diffusion of the pair of substitutional As and a vacancy on Si sites in bulk MnP-type NiSi
functional: r²SCAN
remark: not checked against measurements
diffusion barrier: 1.49 eV